Computed values

Calculations on a sheet of CrPI in R3m (4 layers) with DFT-PBE yield a net magnetic moment of 0.67 μB/atom. With HSE06@PBE, we obtain for the (100) facet of As2 Ga2 In1 P1 in I-4m2, No. 119 (d_slab = 8.1 Å) a calculated band gap of 1.53 eV. Calculations on the (110) facet of 3C-SiC (d_slab = 15.4 Å, hydrogen termination) with DFT-HSE06 yield an ionization energy of 5.71 eV. Calculations on the (110) facet of cubic GaP (d_slab = 9.6 Å) with SCAN yield an electron affinity of 4.39 eV. Measurements on it find an electron affinity of 3.45 eV (single crystal, (110) face, cleaved surface, approximate preliminary value, photoemission).